Calculated properties

Al₃BN₄ (space group Cm) was studied in r2SCAN, where its mean atomic volume equals 9 A^3/atom.
Within r2SCAN+rVV10, Ta₂BSe₂ (space group R3̄m) is found to have an energy per unit area required to peel a layer from the bulk of 24.8 meV/Å^2, an exfoliation energy of 49 meV/atom, a monolayer DOS at EF of 0.30 per eV per atom, a monolayer WF of 5.33 eV and a monolayer thickness between outermost atomic centers of 5.89 Å.
Within r2SCAN with HSE06 band edges, a native zinc interstitial in alpha-zinc metaphosphate (remark: further charges may be stable) is found to have a N_unpaired (q = +2) of 0.00, a N_unpaired (q = +1) of 1 and a N_unpaired (q = 0) of 0.00.
a (331)-oriented BiAlO₄ surface (space group Cmmm) (terminated by O over BiAlO₂) was studied in r2SCAN, where its O surface-atom displacement along the outward normal, referenced to the slab center equals 0.19 Å.